Computed values

Calculations on MnHgCl2 in C2/m, No. 12 with TASK (remark: doubtful) yield an electron effective mass of 2.37 m_0.

With optB86b-vdW, we obtain for 3R-molybdenum diselenide (ε_[1-100] = +0.5%, uniaxial) an energy difference ΔE with respect to the unstrained lattice of 0.227 meV per atom and an axial stress under uniaxial loading (tensile positive) of 0.799 GPa.

Calculations on Sc2SiGeSe6 in R3, No. 146 ((0001) plane strained biaxially by -3%) with LDA yield an average volume per atom of 22 Å³ per atom.

With PBEsol, we obtain for Ag2TiInO4 in C2/m (remark: not the ground state) an average volume per atom of 13 Å³ per atom.

Calculations on Ge5S4Te in R-3m with HISS yield a calculated minimum direct band gap of 0.504 eV.

Calculations on Hf2SnS3Se3 in P3m1, No. 156 ((0001) plane strained biaxially by -3%) with rVV10 yield an average volume per atom of 23 Å³ per atom.

With BEEF-vdW, we obtain for NiPTe in P3m1 an average volume per atom of 19 Å³ per atom.

With r2SCAN+D3(BJ)-ATM, we obtain for K2ThSnSe4 in P2/m, No. 10 a direction-averaged optical dielectric constant of 6.081 and a direction-averaged n(0) of 2.466.

Calculations on CdPb3Se2STe in Cm, No. 8 with rev-vdW-DF2 yield an electron effective mass of 0.22 m_0.

Calculations on LaY2Rh3C6 in C2, No. 5 with PBEsol (remark: doubtful: it relaxed to a cell whose proportions differ from the given one's by over 8%) yield a K_0 of 160 GPa.

Calculations on CaSn5Te6 in C2/m, No. 12 with r2SCAN yield an electron effective mass of 0.16 m_0.

With r2SCAN, we obtain for ordered W0.5Mo0.5Al in Pm, No. 6 an average volume per atom of 15 Å³ per atom.